formula  space group  system  functional  result
Mg₂Pb₃S₃Se₂  R3̄m  (101̄0) in-plane biaxial strain of +2%, no out-of-plane cell relaxation  MACE-MPA-0 (machine-learned potential)  energy relative to the unstrained cell 7.321 meV/atom; mean in-plane stress, positive in tension 2.277 GPa
NaHS  I4/m  (001) biaxial strain, ε = +1.2%  SevenNet-0 (machine-learned potential)  energy relative to the unstrained cell 0.601 meV/atom; mean in-plane stress, positive in tension 0.406 GPa
pyrite PtN₂  -  uniaxial strain ∥ [001]: -0.75%  DFT (r2SCAN)  energy relative to the unstrained cell 1.249 meV/atom; uniaxial stress, positive in tension -5.769 GPa
MgZnO2  C2/m  -3% uniaxial strain along [010], other dimensions held  DFT (r2SCAN)  energy relative to the unstrained cell 9.620 meV/atom; uniaxial stress, positive in tension -10.94 GPa
InGa₅Sb₆  R3  (0001) biaxial strain, ε = +2%  PBEsol+D3  energy relative to the unstrained cell 8.373 meV/atom; mean in-plane stress, positive in tension 2.261 GPa
ZnGa2STe2Se  P1  +1.6% biaxial strain in the (100) plane  DFT (r2SCAN)  energy relative to the unstrained cell 3.102 meV/atom; mean in-plane stress, positive in tension 1.135 GPa
β-MoSi₂  -  applied [11̄00]–[0001] shear of +3.6%  DFT (r2SCAN)  energy relative to the unstrained cell 8.417 meV/atom; shear stress 5.630 GPa
CdB2O4  Cccm  -0.8% uniaxial strain along [100]  DFT (r2SCAN)  energy relative to the unstrained cell 0.886 meV/atom; uniaxial stress, positive in tension -3.772 GPa
ordered AlAs₀.₅Sb₀.₅  P4̄m2  uniaxial strain ∥ [110]: -1.5%  GAM  energy relative to the unstrained cell 1.398 meV/atom; uniaxial stress, positive in tension -0.962 GPa
La₆MnZnN₂  I4/mmm  (110) biaxial strain, ε = -1.2%  MACE-MPA-0 (machine-learned potential)  energy relative to the unstrained cell 1.882 meV/atom; mean in-plane stress, positive in tension -1.017 GPa
HfZrSnS6  Cm  +1% biaxial strain in the (001) plane  r2SCAN+D3(BJ)  energy relative to the unstrained cell 2.267 meV/atom; mean in-plane stress, positive in tension 1.562 GPa
MgZn₂S₃  I4̄m2  applied [001]–[110] shear of +2.25%  MS0  energy relative to the unstrained cell 1.121 meV/atom; shear stress 1.000 GPa
ZrSHCl  R3m  uniaxial strain ∥ [11̄00]: -1.2%  rVV10  energy relative to the unstrained cell 1.183 meV/atom; uniaxial stress, positive in tension -1.839 GPa
ordered Mg₀.₇₅Zn₀.₂₅O  Pmm2  (001) biaxial strain, ε = +3%  DFT (r2SCAN)  energy relative to the unstrained cell 10.38 meV/atom; mean in-plane stress, positive in tension 5.126 GPa
K3Na6As2P  Immm  -1.5% biaxial strain in the (010) plane  DFT (r2SCAN)  energy relative to the unstrained cell 1.661 meV/atom; mean in-plane stress, positive in tension -0.752 GPa
KTl₂TaO₄  Cm  (001) in-plane biaxial strain of -1.5%, no out-of-plane cell relaxation  SevenNet-0 (machine-learned potential)  energy relative to the unstrained cell 1.751 meV/atom; mean in-plane stress, positive in tension -0.880 GPa